Calculated properties

MACE-MPA-0 (machine-learned potential) run on MoTaNbAl9 (Fmm2) finished: shear modulus (Hill average) = 99.56 GPa, Young's modulus (Hill average) = 246.1 GPa, Poisson's ratio (Hill average) = 0.236, longitudinal speed of sound in a polycrystal = 7.176 km/s, transverse speed of sound in a polycrystal = 4.219 km/s, elastic Debye temperature = 562.6 K
MACE-MPA-0 (machine-learned potential) run on Sn3MnO (Pm-3m) finished: shear modulus (Hill average) = 24.33 GPa, Young's modulus (Hill average) = 66.17 GPa, elastic constant C11 = 126.7 GPa, elastic constant C12 = 54.68 GPa, elastic constant C44 = 18.62 GPa, Poisson's ratio (Hill average) = 0.360
PBEsol run on Sr2AuP (R3m) finished: shear modulus (Hill average) = 16.81 GPa, Young's modulus (Hill average) = 43.37 GPa, energy relative to the Fm-3m structure = 83.29 meV/atom, Poisson's ratio (Hill average) = 0.290, longitudinal speed of sound in a polycrystal = 3.221 km/s
MACE-MPA-0 (machine-learned potential) run on Pt6AlGe (I-42m) finished: shear modulus (Hill average) = 57.46 GPa, Young's modulus (Hill average) = 158.7 GPa, elastic constant C11 = 315.3 GPa, elastic constant C12 = 149.6 GPa, elastic constant C13 = 196.0 GPa, elastic constant C33 = 289.1 GPa
PBEsol run on LaGe2NbO8 (I-4m2) finished: shear modulus (Hill average) = 61.60 GPa, Young's modulus (Hill average) = 165.2 GPa, elastic constant C11 = 300.5 GPa, elastic constant C12 = 58.58 GPa, elastic constant C13 = 119.0 GPa
PET-OMAD-S+D3(BJ) (machine-learned potential) run on In3GaSb4Se4 (Cm) finished: shear modulus (Hill average) = 13.03 GPa, Young's modulus (Hill average) = 33.43 GPa, highest zone-centre vibration of the computed cell = 237.1 cm⁻¹, energy of mixing from InSbSe and GaSbSe in the Pm structure = 5.874 meV/atom, Poisson's ratio (Hill average) = 0.282
PET-OMat-S (machine-learned potential) run on K2CrH5 (P4/mmm) (remark: not the ground state) finished: shear modulus (Hill average) = 13.02 GPa, Young's modulus (Hill average) = 31.99 GPa, elastic constant C11 = 38.30 GPa, elastic constant C12 = 4.17 GPa, elastic constant C13 = 8.08 GPa, elastic constant C33 = 66.98 GPa
EAM (force field) run on Ta5Fe (P4/mmm) finished: shear modulus (Hill average) = 59.65 GPa, Young's modulus (Hill average) = 160.5 GPa, elastic constant C11 = 207.6 GPa, elastic constant C12 = 152.9 GPa, elastic constant C13 = 145.2 GPa, elastic constant C33 = 263.1 GPa
r2SCAN run on NaCl-type YAs finished: shear modulus (Hill average) = 57.18 GPa, Young's modulus (Hill average) = 139.1 GPa, elastic constant C11 = 189.4 GPa, elastic constant C12 = 27.85 GPa, elastic constant C44 = 45.24 GPa, highest zone-centre vibration of the computed cell = 196.4 cm⁻¹
PET-MAD-S 1.6 (machine-learned potential) run on Sc2RhZn (P4/mmm) finished: shear modulus (Hill average) = 42.87 GPa, Young's modulus (Hill average) = 112.3 GPa, elastic constant C11 = 148.0 GPa, elastic constant C12 = 82.60 GPa, elastic constant C13 = 71.65 GPa, elastic constant C33 = 138.0 GPa
MACE-MPA-0 (machine-learned potential) run on Ta4SbC2As (P-6m2) finished: shear modulus (Hill average) = 90.98 GPa, Young's modulus (Hill average) = 239.3 GPa, elastic constant C11 = 343.4 GPa, elastic constant C12 = 143.7 GPa, elastic constant C13 = 166.5 GPa, elastic constant C33 = 303.6 GPa
PET-OMAD-S (machine-learned potential) run on B3AlAsSb3 (R3m) finished: shear modulus (Hill average) = 46.60 GPa, Young's modulus (Hill average) = 118.2 GPa, elastic constant C11 = 136.7 GPa, elastic constant C12 = 50.80 GPa, elastic constant C13 = 51.37 GPa, elastic constant C33 = 194.9 GPa
PBEsol run on CsAlSi (P63/mmc) finished: shear modulus (Hill average) = 21.93 GPa, Young's modulus (Hill average) = 53.67 GPa, elastic constant C11 = 92.20 GPa, elastic constant C12 = 29.90 GPa, elastic constant C13 = 4.44 GPa, elastic constant C33 = 50.90 GPa
r2SCAN+rVV10 run on Zr2TiSe6 (C2/m) finished: shear modulus (Hill average) = 23.93 GPa, Young's modulus (Hill average) = 58.47 GPa, Poisson's ratio (Hill average) = 0.222
PBEsol run on BaCaSe2 (P4/mmm) finished: shear modulus (Hill average) = 26.31 GPa, Young's modulus (Hill average) = 66.00 GPa, highest zone-centre vibration of the computed cell = 164.7 cm⁻¹, energy of mixing from BaSe and CaSe in the Fm-3m structure = 102.2 meV/atom, Poisson's ratio (Hill average) = 0.254, longitudinal speed of sound in a polycrystal = 4.207 km/s
MACE-MPA-0+D3(BJ) (machine-learned potential) run on Mg2SeTe (R-3m) finished: shear modulus (Hill average) = 36.40 GPa, Young's modulus (Hill average) = 90.99 GPa, elastic constant C11 = 105.2 GPa, elastic constant C12 = 35.51 GPa, elastic constant C13 = 38.74 GPa, elastic constant C33 = 109.7 GPa
LDA run on CuNbF6 (Fm-3m) finished: shear modulus (Hill average) = 7.70 GPa, Young's modulus (Hill average) = 22.26 GPa, elastic constant C11 = 107.9 GPa, elastic constant C12 = 47.37 GPa, elastic constant C44 = 1.49 GPa
PBEsol run on Zn5S2SeTe2 (R3m) finished: shear modulus (Hill average) = 27.57 GPa, Young's modulus (Hill average) = 71.88 GPa, elastic constant C11 = 99.45 GPa, elastic constant C12 = 43.98 GPa, elastic constant C13 = 36.43 GPa
PET-OMat-S (machine-learned potential) run on ScAlGe (I4/mmm) finished: shear modulus (Hill average) = 46.14 GPa, Young's modulus (Hill average) = 117.1 GPa, elastic constant C11 = 141.8 GPa, elastic constant C12 = 70.49 GPa, elastic constant C13 = 36.93 GPa, elastic constant C33 = 187.3 GPa
PBEsol run on In5GaSb6 (C222) finished: shear modulus (Hill average) = 21.49 GPa, Young's modulus (Hill average) = 55.44 GPa, Poisson's ratio (Hill average) = 0.290, Vickers hardness (empirical estimate) = 3.245 GPa, longitudinal speed of sound in a polycrystal = 3.581 km/s, transverse speed of sound in a polycrystal = 1.948 km/s
PBEsol run on ZnTa2N4 (Fd-3m) finished: shear modulus (Hill average) = 121.3 GPa, Young's modulus (Hill average) = 307.6 GPa, elastic constant C11 = 344.3 GPa, elastic constant C12 = 159.4 GPa, elastic constant C44 = 145.5 GPa
PBEsol run on Na3In3Se4S2 (C2/m) finished: shear modulus (Hill average) = 22.98 GPa, Young's modulus (Hill average) = 58.70 GPa, highest zone-centre vibration of the computed cell = 246.7 cm⁻¹, energy of mixing from NaInSe2 and NaInS2 in the P-3m1 structure = 5.334 meV/atom, Poisson's ratio (Hill average) = 0.277, longitudinal speed of sound in a polycrystal = 3.941 km/s
PET-OMat-S (machine-learned potential) run on Hf2PdSi2 (Immm) finished: shear modulus (Hill average) = 83.66 GPa, Young's modulus (Hill average) = 212.2 GPa, Poisson's ratio (Hill average) = 0.268, longitudinal speed of sound in a polycrystal = 5.059 km/s, transverse speed of sound in a polycrystal = 2.846 km/s, elastic Debye temperature = 368.8 K
PET-OMAD-S (machine-learned potential) run on Ba2MgAl2As4 (C2/m) finished: shear modulus (Hill average) = 25.14 GPa, Young's modulus (Hill average) = 63.67 GPa, Poisson's ratio (Hill average) = 0.266, longitudinal speed of sound in a polycrystal = 4.040 km/s, transverse speed of sound in a polycrystal = 2.280 km/s, elastic Debye temperature = 258.6 K
PET-OMat-S (machine-learned potential) run on K2Li2TiSe4 (C2/m) finished: shear modulus (Hill average) = 21.14 GPa, Young's modulus (Hill average) = 52.26 GPa, Poisson's ratio (Hill average) = 0.236, longitudinal speed of sound in a polycrystal = 4.155 km/s, transverse speed of sound in a polycrystal = 2.443 km/s, elastic Debye temperature = 280.5 K
MACE-MPA-0+D3(BJ) (machine-learned potential) run on In3GaAlAs2Sb3 (Cm) finished: shear modulus (Hill average) = 21.24 GPa, Young's modulus (Hill average) = 56.09 GPa, highest zone-centre vibration of the computed cell = 310.4 cm⁻¹, energy of mixing from Ga4AlAs2Sb3 and In4AlAs2Sb3 in the Cm structure = 2.510 meV/atom, Poisson's ratio (Hill average) = 0.320, Vickers hardness (empirical estimate) = 3.208 GPa
SevenNet-0 (machine-learned potential) run on Cs3La3S3Te2Se (Cm) finished: shear modulus (Hill average) = 12.03 GPa, Young's modulus (Hill average) = 30.92 GPa, Poisson's ratio (Hill average) = 0.285, longitudinal speed of sound in a polycrystal = 2.950 km/s, transverse speed of sound in a polycrystal = 1.616 km/s, elastic Debye temperature = 160.4 K
MACE-MPA-0 (machine-learned potential) run on Au3TaSeTe3 (R3m) finished: shear modulus (Hill average) = 11.44 GPa, Young's modulus (Hill average) = 29.86 GPa, elastic constant C11 = 42.13 GPa, elastic constant C12 = 19.59 GPa, elastic constant C13 = 16.17 GPa, elastic constant C33 = 41.31 GPa
PET-MAD-S 1.6 (machine-learned potential) run on Cd3Be3Se5Te (P3m1) finished: shear modulus (Hill average) = 22.73 GPa, Young's modulus (Hill average) = 59.76 GPa, elastic constant C11 = 78.46 GPa, elastic constant C12 = 37.14 GPa, elastic constant C13 = 33.17 GPa, elastic constant C33 = 127.9 GPa
optB88-vdW run on Hf3Te2Se (R32) finished: shear modulus (Hill average) = 60.70 GPa, Young's modulus (Hill average) = 153.2 GPa, elastic constant C11 = 153.1 GPa, elastic constant C12 = 67.86 GPa, elastic constant C13 = 85.66 GPa, elastic constant C33 = 192.3 GPa
MACE-MPA-0 (machine-learned potential) run on SrIr2O6 (P-31m) finished: shear modulus (Hill average) = 29.94 GPa, Young's modulus (Hill average) = 80.16 GPa, elastic constant C11 = 168.7 GPa, elastic constant C12 = 101.2 GPa, elastic constant C13 = 51.45 GPa, elastic constant C33 = 81.53 GPa
MACE-MPA-0 (machine-learned potential) run on Ge9Si (I-4) finished: shear modulus (Hill average) = 43.22 GPa, Young's modulus (Hill average) = 108.8 GPa, elastic constant C11 = 124.6 GPa, elastic constant C12 = 46.12 GPa, elastic constant C13 = 54.82 GPa, elastic constant C33 = 114.7 GPa